First-principles data

Compound & Space group & System & Functional & Volume [Å³/atom] \\
\hline
Sc$_{2}$AlN$_{3}$ & C2/m & - & DFT-PBEsol & 10.3 \\
PtTeSe & Pmn2$_{1}$ & - & SG4 & 22.6 \\
Zr$_{2}$Al & I4/mcm & - & r²SCAN+SOC & 21.0 \\
MgHfPtZn & F$\bar{4}$3m & at 5 GPa & PBEsol+SOC & 16.0 \\